When antisite disorder in Al5W (P6322) (long-range order parameter -0.01, where 1 is ordered and 0 random) is calculated with DFT-PBEsol (remark: a cell changed shape, which a film might not allow), the closest W···W contact is 2.64 Å, the minimum interatomic distance r_min for W-Al pairs is 2.62 Å and the closest Al···Al contact is 2.60 Å.

When randomly placed W atoms on Si sites in WSi2 (I4/mmm) (5.8 per 100 lattice sites, or 9% of the Si sites) is calculated with DFT-PBEsol, the closest W···W contact is 2.48 Å, the minimum interatomic distance r_min for W-Si pairs is 2.39 Å and the closest Si···Si contact is 2.41 Å.